fcc Cu(001) / fcc Rh(001) interface, sequence from the lowest layer up, 10:9 near-coincidence of surface cells, strains within 0.4%, 18° rotation between one crystal's close-packed rows and the next's by LAK + Landauer transport (remark: the same calculation in r2SCAN missed its lab check; an idealized interface) => specific resistance 0.529 fΩ m², mean electron reflection probability for incidence from the lower Cu 23.3 %, R̄ (incident from top Rh) 65.4 %, area-normalised Landauer conductance, G/A 0.8380 ×10¹⁵ S/m²
a polycrystalline CsCl-type NiAl interconnect line with a 1 nm nonconducting liner, trench twice as deep as wide, 295 K, diffuse walls, grain length three times the conductor's width by PBEsol + a Boltzmann-Landauer line model (remark: not checked against measurements; some of the line model's inputs missed their lab checks; the grain boundaries' resistance may not be converged; the grain boundaries' resistance may depend on the cell) => R/L at 12 nm trench width 589 Ω/μm
Ni + Ga system (two neutral atoms in free space), lowest state found, referenced to the free atoms by scalar-relativistic MP2 (remark: not checked against measurements) => pair interaction energy at an interatomic distance of 1.1 Å 55.41 eV, pair interaction energy at an interatomic distance of 1.2 Å 32.86 eV, pair interaction energy at an interatomic distance of 1.3 Å 18.21 eV
Ir(111) whose terrace holds 1.0 O atoms per nm², etch step *IrO + *O → IrO2(g) (the Ir is an adatom, and takes O from the terrace), cell area 1.02 nm² by r²SCAN+rVV10 (remark: not checked against measurements; a structure isn't fully relaxed) => energy of reaction forming the adsorbed product, lowest-energy structure found 0.25 eV
dried a-SiO2 with strained, exposed Si atoms and 1.4 free OH groups per nm², O atom (bonded to C and Si) of intact adsorbed Si(nPr)(OMe)3, surface coverage 0.69 nm⁻² by HSE06 ΔSCF on r²SCAN+rVV10 geometries (remark: its lab check passed, but had no case like this; one small patch, and a learned potential made the glass; the surface is metastable, as it has a lower form) => BE(O 1s) relative to E_vac of the surface prior to adsorption (single-line experimental calibration) 538.44 eV, ΔEB(O 1s) relative to the substrate line 0.28 eV
reaction 3 Rh(acac)3(g) + 4/3 Si3H8(g) → Rh3Si4(s) + 9 CH3CCH(g) + 63/8 CH2CO(g) + 9/4 CO2(g) + 16/3 H2(g) + 45/8 H2O(g), acac: acetylacetonate by rev-vdW-DF2 (remark: this method missed its lab check, putting depositions too far uphill) => ZPE-uncorrected reaction energy (electronic energies only) 22.37 eV, reaction free energy at 200 °C with each gas at 1 bar 0.59 eV, reaction free energy at 300 °C with each gas at 1 bar -3.46 eV, reaction free energy at 400 °C with each gas at 1 bar -7.49 eV
Si vacancy with added 3 H near the interface of HfO2/SiO2 on Si0.75Ge0.25(001) strained to Si, d = 3.1 Å into Si0.75Ge0.25, measured from interface 1 (SiO2 on the upper (001) face of Si0.75Ge0.25) by DFT-r2SCAN (remark: one site in one model; the same calculation in HSE06 missed its lab check) => Fermi level position above the Si0.75Ge0.25 VBM where the stable charge state changes between 0 and -1 0.48 eV
Al(CH3)3Cl* → Al(CH3)3* + Cl* on Mo(111) by harmonic transition-state theory on rev-vdW-DF2 (remark: this method missed its lab check on barriers; no saddle, as the path falls straight to the products) => log10(k1/s⁻¹), forward step, T = 200 °C 11.1, log10(k1/s⁻¹), forward step, T = 300 °C 11.2, log10(k1/s⁻¹), forward step, T = 400 °C 11.4, log10 of the backward rate constant in site⁻¹ s⁻¹ at 300 °C and unit coverages -2.4
a-InGaZnO4 model prepared by cooling at 270 K/ps, In atom (neighbours O at 2.13, 2.13, 2.20 and 2.30 Å; H at 1.72 Å; nearest metal Zn at 3.19 Å; 1.72 Å from the defect) at interstitial H (charge -1; as H on metal; nearest metals In at 1.7 Å, Zn at 3.0 Å, Ga at 3.2 Å, Zn at 3.4 Å and Zn at 3.5 Å) by HSE06 on r²SCAN geometries (remark: such values missed their lab check, which had only other elements; a learned potential made the glass; usually not the lowest form at this charge) => C_Q(¹¹⁵In) -366 MHz, EFG tensor asymmetry 0.84
the reaction CH3C(CH2)CHC(CH3)CH2O* → CH3C(CH)CHC(CH3)CH2O* + H* on Ru(10-11) by RPBE//rev-vdW-DF2 (remark: not checked against measurements) => reaction energy with each species adsorbed separately -0.45 eV
amorphous oxide with a metal composition of In:Ga:Zn = 3:2:1, In atom (with a share of the trapped electrons; neighbours O at 2.05, 2.10 and 2.24 Å; nearest metal Ga at 2.62 Å; 2.09 Å from the defect) at an O vacancy holding one H (charge -1; as H on metal; the missing O was bonded to 2 In, 1 Ga and 1 Zn; nearest metals Ga at 2.1 Å, In at 2.1 Å, Zn at 2.4 Å, In at 2.5 Å and In at 3.6 Å) by DFT-r2SCAN (remark: such values missed their lab check, which had only other elements; a learned potential made the glass; metals trap two of the electrons, and in HSE06 such forms are almost never as stable as charge +1; includes a lasting rearrangement of the glass) => C_Q(¹¹⁵In) -422 MHz, EFG tensor asymmetry 0.71
zinc blende GaAs in F-43m, Al_{i}, net charge +3 e by DFT-HSE06 => diagonal element of the isotropic on-site force-constant matrix of Al 7.8 eV/Å²
gas-phase reaction SiF3(NiPr2) → SiHF3 + iPrN=CMe2 by PBE0-D3(BJ) (remark: not checked against measurements) => 298 K reaction enthalpy 148.2 kJ mol⁻¹, molar reaction entropy Δ_rS_m at 298 K and 1 bar 184 J/(mol K)
gas-phase ion-pair formation e⁻ + GaCl(OEt) → GaCl⁻ + OEt⁺ (rearranged) + e⁻ by B2GP-PLYP-D3(BJ)//ωB97X-D3(BJ) (remark: not checked against measurements) => Eth (thermochemical, 0 K) 7.66 eV
CuAu-ordered GaAlAs2, Pb_{Al}, ordered phase of the alloy by DFT-r2SCAN => number of unpaired electrons per defect of charge +1 0.0, number of unpaired electrons per defect of charge 0 1, number of unpaired electrons per defect of charge -1 0.0, m_loc(Pb), q = 0, PAW-sphere projection 0.10 μ_B
one adsorbed Rh atom at a B-type step (triangular microfacet) of Rh(111) with an alternating Rh–Ge step edge by DFT-PBEsol (remark: the same calculation in r2SCAN+rVV10 missed its lab check on barriers; the adatom is metastable, as it's lower once it enters or rearranges the surface; the added element's arrangement is assumed) => Ea for hopping on the upper terrace 0.194 eV, activation energy for adatom hopping along the foot of the step 0.760 eV, downhill hopping barrier across the step, from the upper edge 0.610 eV, saddle-point energy for hopping down the step relative to the terrace-diffusion saddle point 0.211 eV, descent saddle-point energy for the exchange mechanism, relative to the upper-edge adsorption site 0.043 eV, EES (exchange), descent saddle relative to terrace saddle -0.356 eV
Ta(CH3)3 adsorbed on Al-terminated Al3Ta(110) by r²SCAN+rVV10//rev-vdW-DF2 (remark: the same calculation in rev-vdW-DF2 missed its lab check) => formation energy referenced to solid Ta and gas-phase CH4 and H2 2.07 eV
Hf(CH3)Cp adsorbed on Si-terminated HfSi(210) (axes b < c < a) by r²SCAN+rVV10//rev-vdW-DF2 (remark: the same calculation in rev-vdW-DF2 missed its lab check) => formation energy referenced to solid Hf and gas-phase CH4 and H2 4.40 eV
Hf5NiSb3 in P6_3/mcm, DFT-r2SCAN optimised crystal structure by r²SCAN+SOC + Boltzmann transport with a constant mean free path (remark: not checked against measurements) => relative resistivity change in a transverse magnetic field (orbital effect, averaged over three axes, B times mean free path of 100 T nm) 3.3 %, relative resistivity change in a transverse magnetic field (orbital effect, averaged over three axes, B times mean free path of 1000 T nm) 89 %, ordinary (orbital) longitudinal magnetoresistance averaged over three axes at a field–mean-free-path product of 100 T nm 1.4 %, ordinary (orbital) longitudinal magnetoresistance averaged over three axes at a field–mean-free-path product of 1000 T nm 24 %
beta-Si3N4, C_{i}, charge state -2, C1 symmetry by HSE06 at r²SCAN's lattice => d(C–N) at the defect 1.482 Å
polar orthorhombic (Pca21) HfO2 with La on 6.25% of the cation sites and Nb on 6.25% of the cation sites, stress-free, one quasi-random Hf28La2Nb2O64 cell, single domain, axis 1 the long one and 3 along the polarization as counted from fluorite by DFT (LDA) (remark: not checked against measurements) => piezoelectric constant e33 -1.67 C m⁻², piezoelectric constant e31 -1.48 C m⁻², piezoelectric constant e32 -1.37 C m⁻², piezoelectric constant e15 -0.18 C m⁻², piezoelectric constant e24 0.77 C m⁻²
Al3V in I4/mmm, Al_{i}, D0_22 structure by RPBE (remark: the same calculation in r2SCAN missed its lab check on diffusion in compounds; a lower path may exist) => migration energy Em (∥ c) 1.05 eV, defect formation energy plus migration barrier along the c axis, stoichiometric crystal at 300 °C 5.75 eV, Em (∥ c) from the lowest metastable minimum on the path 0.47 eV
W in Im-3m, cobalt replacing tungsten at the 71-degree mixed (1/2)⟨111⟩ dislocation, 1/2⟨111⟩(110) slip system, dislocation line along ⟨111⟩, one defect every 8.2 Å along the dislocation by r²SCAN on PBEsol geometries (remark: this method missed its lab check; relaxed with another moment than this method's) => defect–dislocation binding energy, positive for attraction 1.27 eV
sinoite (Si2N2O), C_{N}, charge 0, spin 1/2, about C1 symmetry, nucleus: N with 3 Si at 1.72 to 1.73 Å, 2.82 Å from the atom with the most spin by PBEsol on HSE06 geometries => ¹⁴N isotropic hyperfine coupling constant 6.76 MHz, ¹⁴N dipolar HFCC A_dip (A∥ = A_iso + 2A_dip) 2.00 MHz, ¹⁴N nuclear quadrupole coupling constant -1.97 MHz, net unpaired spin inside the atomic Voronoi polyhedron 0.039 electrons